β-Si3N4(0001) with 6.0 NH2 and 6.0 NH per nm², band of the rock of CH3 bonded to N (the 3rd highest in wavenumber of 4 such; one mode per cell) at the reacting site after the step N-H* + SiMe3(NMe2) → N-SiMe2(NMe2)* + CH4, 1.5 nm² cell; r2SCAN+rVV10 (remark: such values missed their lab check in r2SCAN+rVV10; the product may have lower forms); harmonic wavenumber 1121 1/cm; ω_harm (D in place of H) 856 1/cm
hydrogen-terminated silicon (100)-(2×1) with one hydrogen atom at each end of every dimer, band of the wag of CH2 bonded to C and Si (mixed with the rock of CH3 bonded to C; one mode per cell) at the reacting site after the step Si-H* + Si(nPr)Cl3 → Si-Si(nPr)Cl2* + HCl, 1.2 nm² surface cell; rev-vdW-DF2 (remark: the product may have lower forms); harmonic wavenumber 1174 1/cm
monoclinic HfO2, N_i-N_i pair, charge +2, at a 3-fold site of O, C1 symmetry, local vibrational mode: the 2nd highest of 4; PBEsol at r2SCAN's lattice (remark: its lab check passed, but had no case like this); harmonic wavenumber 1216 1/cm
α-cristobalite SiO2(101) with 4.9 single silanols per nm², band of the O-H stretch of weakly hydrogen-bonded OH bonded to Si (2 modes per cell) at the reacting site after the step O-H* + SiPh(OMe)3 → O-SiPh(OMe)2* + MeOH, 1.6 nm² cell; rev-vdW-DF2 (remark: such values missed their lab check in r2SCAN+rVV10; the product may have lower forms); intensity-weighted centroid of the harmonic frequencies 3589 1/cm
otherwise H-covered Ge(001)-2×1, with its top layer of Si, band of the Si-H stretch of SiH2 bonded to two Ge (the higher in wavenumber of 2 such; one mode per cell) at the reacting site before the step Cl* + H* → HCl(g) (with both atoms from the first of two neighbouring top atoms that aren't dimerised (SiH-Cl and SiH-H); each site atom also has an outer H), 2.6 nm² surface cell; r2SCAN+rVV10; harmonic wavenumber 2224 1/cm; anharmonic vibrational frequency in the Morse approximation 2148 1/cm; ω_harm (D in place of H) 1602 1/cm
hydroxylated (0001) surface of α-Al2O3 at a bridging OH coverage of 15.3 nm⁻², band of the O-H stretch of hydrogen-bonded OH bonded to two Al (the 2nd highest in wavenumber of 4 such; 3 modes per cell) at the reacting site before the step O-H* + O-MoF5* → (O)2MoF4* + HF (earlier: MoF6 binds at O-H and loses F as HF), 1.4 nm² surface cell; PBEsol (remark: such values missed their lab check in r2SCAN+rVV10); intensity-weighted centroid of the harmonic frequencies 3618 1/cm
MgO, Ti_Mg-B_Mg pair, charge +2, C1 but nearly Cs symmetry, local vibrational mode: the 3rd highest of 4, mostly of atoms other than the defect's B; PBEsol at r2SCAN's lattice (remark: its lab check passed, but had no case like this); harmonic wavenumber 843 1/cm
AlN, H_i center, charge -1, C3v symmetry, local vibrational mode: the highest of 2, 2-fold degenerate; r2SCAN; harmonic wavenumber 1710 1/cm; harmonic LVM frequency ω after D-for-H substitution at the defect 1229 1/cm